At the LAK level, MoW2NbC4 (Pmm2) (at 5 GPa) shows a DOS near E_F (about ±0.2 eV) of 0.332 states/eV per atom.
According to r2SCAN, ordered Si0.5Ge0.25Sn0.25 (Pm) (+1.5% (010) biaxial strain) (remark: without LO-TO splitting) has a highest optical phonon frequency at Γ of 443 1/cm.